Calculated properties

With rMS-RPBEl, we obtain for a neutral O vacancy (next to 1 Nb and 1 Sc) in Ba4ScNb3O12 in Im-3m (40-atom cell) a DOS within ~0.4 eV of EF of 0.298 states/eV per atom.